DFT results

We ran r²SCAN on ZrPd5In4 in No. 123 and found that its cell volume per atom is 17.8 Å³ per atom.